Calculated properties

bare Cu(111) vs. a-SiO2 (4.1 OH/nm²), initial uptake of (cyclopentadienyl)tris(dimethylamido)hafnium after the inhibitor pyridine (100 Pa; a layer with a one-molecule gap in each cell wherever it stays), precursor partial pressure 10 Pa by transition-state theory on optB88-vdW//r²SCAN+rVV10 (no better than guessing on published processes) (remark: r2SCAN+rVV10 missed its lab check on sticking probabilities; first steps on ideal surfaces, not a film's selectivity; one patch of a glass that a learned potential made; the slab has a lower form; this approach missed its lab check on selectivity; uptake on Cu(111) is rough) → log10 of the Cu(111)/SiO2 uptake rate ratio at 150 °C -0.1, log10 of the Cu(111)/SiO2 uptake rate ratio at 250 °C -0.8, log10 of the Cu(111)/SiO2 uptake rate ratio at 350 °C -1.6